First-principles data

Q: What does DFT (r2SCAN) give for trigonal GaRaSiH in P3m1?
A: The calculated least direct gap is 1.12 eV and the calculated band gap with spin-orbit coupling is 0.82 eV.

Q: What does DFT (r2SCAN) give for rhombohedral Sn₄AuCo₂ in R3̄m?
A: The electrons per atom (filled shells, Sn 5p) is 2.7 and the band centre from the Fermi level (filled shells, Sn 5p) is -3.57 eV.

Task: estimate the DFT (r2SCAN) result for YCoIrSi2 in I-4m2.
Answer: mean Bader charge (Y) 1.76 e, mean Bader charge (Co) -0.33 e, mean Bader charge (Ir) -2.21 e and mean Bader charge (Si) 0.39 e

Task: estimate the r2SCAN+U result for NaTiP2O7 in P21/c.
Answer: bulk modulus 67 GPa

Task: estimate the r2SCAN+U result for SrMg2NiF8 in Cmmm.
Answer: field gradient Vzz (Sr) 6.50 ×10²¹ V/m², field gradient's asymmetry (Sr) 0.23, quadrupole coupling size (Sr) 47.9 MHz, highest NQR line (Sr) 7.95 MHz, field gradient Vzz (Mg) 1.38 ×10²¹ V/m² and field gradient's asymmetry (Mg) 0.83

Q: What does DFT (r2SCAN) give for monoclinic Eu₂SiS₄ in P2₁/m?
A: The mean Bader basin volume (Eu) is 20.3 Å³, the mean Bader basin volume (Si) is 5.4 Å³ and the mean Bader basin volume (S) is 29.9 Å³.

Q: What does DFT (r2SCAN) give for monoclinic NiTa₂As in P2₁/m?
A: The elastic constant (C44) is 148 GPa, the elastic constant (C55) is 91.9 GPa, the elastic constant (C66) is 110 GPa, the elastic constant (C15) is -12.7 GPa, the elastic constant (C25) is -1.5 GPa and the elastic constant (C35) is 30.0 GPa.

Task: estimate the DFT (r2SCAN) result for cubic Ru₂FeNb in Fm3̄m.
Answer: electrons per atom (filled shells, Nb 4d) 4.1, band centre from the Fermi level (filled shells, Nb 4d) -3.30 eV, electrons per atom (filled shells, Fe 3d) 6.3, band centre from the Fermi level (filled shells, Fe 3d) -3.98 eV, electrons per atom (filled shells, Ru 4d) 7.4 and band centre from the Fermi level (filled shells, Ru 4d) -2.89 eV

Task: estimate the DFT (r2SCAN) result for rhombohedral Al₈YBa₃ in R3m.
Answer: volume 24 Å³ per atom

Task: estimate the DFT (r2SCAN) result for tetragonal CuPtPdNi in I4̄m2.
Answer: net moment 0.4 μB per atom

Task: estimate the hybrid DFT (HSE06) result for orthorhombic SrRbBr₂Cl in Cmcm.
Answer: calculated least direct gap 5.84 eV and calculated band gap with spin-orbit coupling 5.76 eV

Task: estimate the DFT (r2SCAN) result for monoclinic Zn₈Ag₂Cu in C2/m.
Answer: nearest neighbours (Zn–Zn) 2.61 Å, nearest neighbours (Cu–Zn) 2.64 Å and nearest neighbours (Ag–Zn) 2.70 Å